DFT results

W2NaRb3O8 (P-3m1) by r2SCAN shifted to the HSE06 gap => refractive index at 589 nm (across c) 1.74, refractive index at 589 nm (along c) 1.77